DFT results

Calculations on NaPtCl5 (space group C2/c) with r2SCAN+rVV10 yield a formation energy of -1.1 eV per atom.
With r2SCAN, we obtain for HfInRu2 (space group P4/mmm, No. 123) a formation energy of -0.5 eV per atom.
Calculations on C14H16O2 (space group P-1, No. 2) with r2SCAN+rVV10 yield a formation energy of -0.2 eV per atom.
Calculations on Au3Sn4 (space group C2/m, No. 12) with r2SCAN yield a formation energy of -0.1 eV per atom.